## gaseous ZnEt(OiPr), name: ethyl(isopropoxo)zinc
ωB97M-V//ωB97X-D3(BJ) results
change in the cation's energy on relaxing from the neutral's geometry: -0.38 eV

## gaseous Rh(CO)2(NO), name: dicarbonyl(nitrosyl)rhodium
ωB97M-V//ωB97X-D3(BJ) results
change in the cation's energy on relaxing from the neutral's geometry: -0.72 eV
change in the anion's energy on relaxing from the neutral's geometry: -0.27 eV

## gaseous PtF4, name: platinum tetrafluoride
ωB97M-V//ωB97X-D3(BJ) results
change in the cation's energy on relaxing from the neutral's geometry: -0.21 eV
change in the anion's energy on relaxing from the neutral's geometry: -0.24 eV

## gaseous W(CO)5(OH2), name: aquapentacarbonyltungsten
ωB97M-V//ωB97X-D3(BJ) results
change in the cation's energy on relaxing from the neutral's geometry: -0.35 eV
change in the anion's energy on relaxing from the neutral's geometry (the anion is in loosely held pieces): -0.53 eV

## gaseous Ni(CO)3(NCMe), name: (acetonitrile)tricarbonylnickel
ωB97M-V//ωB97X-D3(BJ) results
change in the cation's energy on relaxing from the neutral's geometry: -0.59 eV

## gaseous CrOCl4, name: tetrachlorooxochromium
ωB97M-V//ωB97X-D3(BJ) results
remark: spin-contaminated
change in the cation's energy on relaxing from the neutral's geometry (the cation is rearranged): -1.48 eV

## gaseous Ru(PhEt)(cod), name: (1,5-cyclooctadiene)(ethylbenzene)ruthenium
ωB97M-V//ωB97X-D3(BJ) results
change in the cation's energy on relaxing from the neutral's geometry: -0.70 eV

## gaseous n-C3F7I, name: heptafluoro-1-iodopropane
ωB97M-V//ωB97X-D3(BJ) results
change in the cation's energy on relaxing from the neutral's geometry: -0.30 eV
change in the anion's energy on relaxing from the neutral's geometry: -1.28 eV

## gaseous In(SH)3, name: tris(sulfanyl)indium
ωB97M-V//ωB97X-D3(BJ) results
change in the cation's energy on relaxing from the neutral's geometry: -0.63 eV
change in the anion's energy on relaxing from the neutral's geometry: -1.24 eV

## gaseous SiCl(OSiH3), name: chloro(siloxo)silicon
ωB97M-V//ωB97X-D3(BJ) results
change in the cation's energy on relaxing from the neutral's geometry: -0.77 eV
change in the anion's energy on relaxing from the neutral's geometry: -0.32 eV

## gaseous Se2, name: diselenium
ωB97M-V//ωB97X-D3(BJ) results
change in the cation's energy on relaxing from the neutral's geometry: -0.09 eV
change in the anion's energy on relaxing from the neutral's geometry: -0.14 eV

## gaseous AsMe2(iPr), name: isopropyldimethylarsine
ωB97M-V//ωB97X-D3(BJ) results
change in the cation's energy on relaxing from the neutral's geometry: -0.62 eV

## gaseous SnMe2Br2, name: dibromodimethyltin
ωB97M-V//ωB97X-D3(BJ) results
change in the cation's energy on relaxing from the neutral's geometry: -0.72 eV

## gaseous SnH3(NMe2), name: (dimethylamido)trihydridotin
ωB97M-V//ωB97X-D3(BJ) results
change in the cation's energy on relaxing from the neutral's geometry: -0.61 eV

## gaseous GaEt, name: ethylgallium
ωB97M-V//ωB97X-D3(BJ) results
change in the cation's energy on relaxing from the neutral's geometry: -0.22 eV

## gaseous thiophene
ωB97M-V//ωB97X-D3(BJ) results
change in the cation's energy on relaxing from the neutral's geometry: -0.22 eV

## gaseous AsH(SiH3), name: hydrido(silyl)arsenic
ωB97M-V//ωB97X-D3(BJ) results
change in the cation's energy on relaxing from the neutral's geometry (the cation is rearranged): -0.94 eV
change in the anion's energy on relaxing from the neutral's geometry: -0.13 eV

## gaseous CFCl2, name: dichlorofluoromethyl radical
ωB97M-V//ωB97X-D3(BJ) results
change in the cation's energy on relaxing from the neutral's geometry: -1.07 eV
change in the anion's energy on relaxing from the neutral's geometry: -1.31 eV

## gaseous TaO(OH), name: hydroxooxotantalum
ωB97M-V//ωB97X-D3(BJ) results
remark: spin-contaminated
change in the cation's energy on relaxing from the neutral's geometry: -0.13 eV
change in the anion's energy on relaxing from the neutral's geometry: -0.17 eV

## gaseous SnMe3(tBu), name: (tert-butyl)trimethyltin
ωB97M-V//ωB97X-D3(BJ) results
change in the cation's energy on relaxing from the neutral's geometry: -0.93 eV

## gaseous AlCl(PH3), name: chloro(phosphine)aluminium
ωB97M-V//ωB97X-D3(BJ) results
change in the cation's energy on relaxing from the neutral's geometry: -0.78 eV

## gaseous LaCl3(SMe2), name: trichloro(dimethyl sulfide)lanthanum
ωB97M-V//ωB97X-D3(BJ) results
change in the cation's energy on relaxing from the neutral's geometry: -1.46 eV
change in the anion's energy on relaxing from the neutral's geometry: -0.56 eV

## gaseous CoCp(CO)(N2), name: carbonyl(cyclopentadienyl)(dinitrogen)cobalt
ωB97M-V//ωB97X-D3(BJ) results
remark: a ground state's spin is unsure
change in the cation's energy on relaxing from the neutral's geometry: -0.35 eV

## gaseous Sn(vinyl), name: vinyltin
ωB97M-V//ωB97X-D3(BJ) results
change in the cation's energy on relaxing from the neutral's geometry: -0.07 eV
change in the anion's energy on relaxing from the neutral's geometry: -0.05 eV